First-principles data

r2SCAN+U+rVV10 fit to orders, mean field predicts that Mn2Rb3Br7 [#139] has a MFA antiferromagnetic transition temperature T_N by energy-mapping analysis of 102 K. r2SCAN fit to orders, mean field predicts that MnLi2OSe [#139] (transition: Néel) has a MFA antiferromagnetic transition temperature T_N by energy-mapping analysis of 354 K. r2SCAN+U fit to orders predicts that FeMgCl4 [#43] (transition: Néel) has a MFA antiferromagnetic transition temperature T_N by energy-mapping analysis of 38 K, a paramagnetic Curie temperature θp by total-energy mapping of magnetic orders of -59 K, a magnon bandwidth from energy mapping of 5 meV and a magnon velocity from energy mapping of 1.8 km s⁻¹. r2SCAN+U fit to orders, mean field gives CsMo2F7 [P4/mmm] (transition: Néel) a MFA antiferromagnetic transition temperature T_N by energy-mapping analysis of 272 K. r2SCAN+U fit to orders gives FeTlF6 [#148] (transition: Néel) a MFA antiferromagnetic transition temperature T_N by energy-mapping analysis of 18 K, a paramagnetic Curie temperature θp by total-energy mapping of magnetic orders of -44 K, a magnon bandwidth from energy mapping of 3 meV and a magnon velocity from energy mapping of 2.0 km s⁻¹. r2SCAN+U+rVV10 fit to orders, mean field predicts that MnRb2Cl6 [#225] has a MFA antiferromagnetic transition temperature T_N by energy-mapping analysis of 7 K. r2SCAN+U+rVV10 fit to orders, mean field gives VNiK2F6 [#123] a MFA antiferromagnetic transition temperature T_N by energy-mapping analysis of 184 K. r2SCAN fit to orders gives Re2Ti2SrBa3O12 [#122] (transition: Néel) a MFA antiferromagnetic transition temperature T_N by energy-mapping analysis of 422 K, a paramagnetic Curie temperature θp by total-energy mapping of magnetic orders of -1149 K and a magnon bandwidth from energy mapping of 107 meV. r2SCAN+rVV10 fit to orders, mean field gives Ni2TlKCl6 [#225] (transition: Néel) a MFA antiferromagnetic transition temperature T_N by energy-mapping analysis of 848 K. r2SCAN+U fit to orders predicts that Cs2FeO5P [#9] (transition: Néel) has a MFA antiferromagnetic transition temperature T_N by energy-mapping analysis of 798 K, a paramagnetic Curie temperature θp by total-energy mapping of magnetic orders of -836 K, a magnon bandwidth from energy mapping of 80 meV and a magnon velocity from energy mapping of 36.8 km s⁻¹. r2SCAN+U fit to orders, mean field gives CoRbO2 [#40] (transition: Néel) a MFA antiferromagnetic transition temperature T_N by energy-mapping analysis of 1177 K. r2SCAN+rVV10 fit to orders, mean field predicts that VPSe3 [R-3] (transition: Néel) has a MFA antiferromagnetic transition temperature T_N by energy-mapping analysis of 753 K. r2SCAN+U fit to orders gives nickel(II) carbonate (NiCO3) [#167] (transition: Néel) a MFA antiferromagnetic transition temperature T_N by energy-mapping analysis of 25 K, a paramagnetic Curie temperature θp by total-energy mapping of magnetic orders of -9 K, a magnon bandwidth from energy mapping of 7 meV and a magnon velocity from energy mapping of 1.7 km s⁻¹. r2SCAN+rVV10 fit to orders, mean field gives Mn2CsAsPo [#107] (transition: Néel) a MFA antiferromagnetic transition temperature T_N by energy-mapping analysis of 1112 K. r2SCAN+rVV10 fit to orders, mean field gives perovskite potassium nickel trifluoride [#221] (transition: Néel) a MFA antiferromagnetic transition temperature T_N by energy-mapping analysis of 449 K. r2SCAN+rVV10 fit to orders, mean field predicts that NiCs2I4 [#139] has a MFA antiferromagnetic transition temperature T_N by energy-mapping analysis of 792 K.